Calculated properties

(2×1)-reconstructed Si(100) surface with one H per dimer atom, to which 0.8 HCl per nm² are then added, recoil ejection of Cl from the surface, 5.014 eV Cl recoil perpendicular to and away from the surface, outermost site, 1 Cl–Si surface bond, cell area 1.18 nm², 0 K, one run by r²SCAN molecular dynamics -> kinetic energy of the chlorine atom's motion normal to the surface at 10.17 fs into the trajectory 4.12 eV, kinetic energy of the chlorine atom's motion normal to the surface at 22.44 fs into the trajectory 2.83 eV, kinetic energy of the chlorine atom's motion normal to the surface at 35.64 fs into the trajectory 1.88 eV, kinetic energy of the chlorine atom's motion normal to the surface at 53.24 fs into the trajectory 1.13 eV, kinetic energy of the chlorine atom's motion normal to the surface at 77.44 fs into the trajectory 0.72 eV